At the DFT-PBE level, iodine (space group I4/mmm, tetragonal) shows a calculated band gap of 0.00 eV. Experiment gives I (Cmce) a band gap of 1.3 eV.

According to hybrid DFT (HSE06), mercury oxide (space group Cmcm, orthorhombic) has a calculated least direct gap of 3.03 eV.